Simulation summary

With r²SCAN, we obtain for LiAc2IrO6 (space group R-3) a magnetization of 0.18 T.